Simulation summary

formula  space group  case  functional  remark  result
rhombohedral GaAl4P2As3  #160  neutral As antisite on the Ga site (AsGa), pure-element reservoirs, 70-atom supercell  r2SCAN+D4  -  defect formation energy 2.54 eV
(100) tetragonal BaMg2AgSi surface  #107  9.1 Å thin film  r2SCAN+SOC  -  electronic density of states near the Fermi level (within about 0.2 eV) 0.462 states/eV per atom
Ta4CdRh11  P4/mmm  middle pair  HSE  -  electronic density of states near the Fermi level (within about 0.4 eV) 0.440 states/eV per atom
RbKMg2H6  P4/mmm  Na substituting for K, 1 in 4  HSE  doubtful: it includes the strain energy of another functional's geometry  substitution energy 0.43 eV
triclinic Cd6ZnHgS6Te2  #1  -  SevenNet-l3i5 (machine-learned potential)  -  polycrystalline transverse sound velocity 1.641 km/s; Debye temperature from elastic constants 181.7 K
orthorhombic In3Ga2P2As3  #44  -  r²SCAN  -  lattice constant a 4.121 Å; cell parameter along the b axis 4.131 Å; lattice constant c 29.41 Å
NbRhAl2  -  (110) film, about 8 Å thick (on the ordered crystal's own axes), with Co for the outermost Al  BLYP  -  electronic density of states near the Fermi level (within about 0.2 eV) 1.101 states/eV per atom; spin polarization near the Fermi level -4.97 %; maximum local spin moment 0.315 μ_B
ferroelectric rubidium dihydrogen phosphate  #43  neutral vacant H site (VH), pure-element reservoirs, 32-atom supercell  AM05  doubtful: it includes the strain energy of another functional's geometry  defect formation energy 3.19 eV